Computed values

Compound	Symmetry	Case	Method	Remark	Formation energy [eV per atom]	experiment
tetragonal ZnSn<sub>2</sub>CaS<sub>4</sub>	No. 99	-	rev-vdW-DF2	-	-0.84	-
orthorhombic NbHfZrN<sub>3</sub>	No. 44	-	rSCAN	doubtful: it includes the strain energy of another functional's geometry	-1.72	-
cubic Ag<sub>4</sub>Zn<sub>3</sub>Sc	No. 229	-	PET-OMat-S (machine-learned potential)	-	-0.04	-
stishovite (SiO2)	P42/mnm	-	DFT (LDA)	doubtful: it includes the strain energy of another functional's geometry	-3.16	formation enthalpy -874.4 kJ/mol (stishovite, 298 K)
ReMoS<sub>4</sub>	-	2D form	DFT (r2SCAN)	doubtful: it includes the strain energy of another functional's geometry	-0.68	-
monoclinic Al<sub>2</sub>In<sub>2</sub>P<sub>3</sub>As	No. 6	-	DFT (PBEsol)	-	-0.33	-
tetragonal LiInSe	No. 123	-	WC	-	-0.49	-
trigonal Sn<sub>2</sub>CGe	No. 156	-	optB86b-vdW	-	0.56	-
trigonal Ga<sub>2</sub>CaH<sub>2</sub>	No. 164	-	WC	doubtful: it includes the strain energy of another functional's geometry	-0.37	-
DyBi2O4F	P4/mmm	-	rSCAN	doubtful: it includes the strain energy of another functional's geometry	-2.37	-
MgZnGe2O6	R3	-	DFT (PBEsol)	-	-1.91	-
monoclinic Nb<sub>2</sub>Hf<sub>2</sub>CN<sub>3</sub>	No. 6	-	DFT (PBEsol)	-	-1.46	-
trigonal TaMoW<sub>2</sub>S<sub>8</sub>	No. 156	-	optB88-vdW	doubtful: it includes the strain energy of another functional's geometry	-1.04	-
rhombohedral Fe<sub>3</sub>ScO<sub>6</sub>	No. 146	-	DFT (PBE)	-	-1.81	-
HfSnS4	R-3m	-	DFT (PBE)	-	-0.68	-
monoclinic PdPtGeSi	No. 6	-	DFT (PBEsol)	-	-0.60	-
orthorhombic ordered Sn<sub>0.75</sub>Si<sub>0.25</sub>O<sub>2</sub>	No. 25	-	SCAN	doubtful: it includes the strain energy of another functional's geometry	-2.07	-
orthorhombic ordered Hf<sub>0.25</sub>Ti<sub>0.75</sub>Si	No. 47	-	PET-OMat-S (machine-learned potential)	-	-0.50	-
orthorhombic NiCo<sub>3</sub>RuSi<sub>10</sub>	No. 44	-	rSCAN	doubtful: it includes the strain energy of another functional's geometry	-0.37	-
rhombohedral Sn<sub>2</sub>AuAgNi<sub>4</sub>	No. 160	-	WC	doubtful: it includes the strain energy of another functional's geometry	0.04	-
Sc5In2N7	C2/m	-	optB88-vdW	-	-1.50	-
orthorhombic KNa<sub>2</sub>Se<sub>3</sub>	No. 38	-	SevenNet-l3i5 (machine-learned potential)	-	-0.88	-
hexagonal PbSiC<sub>2</sub>	No. 186	-	PBE+D3	-	0.86	-
trigonal ordered PbS<sub>0.5</sub>Se<sub>0.5</sub>	No. 156	-	PBEsol+SOC	doubtful: it includes the strain energy of another functional's geometry	-0.33	-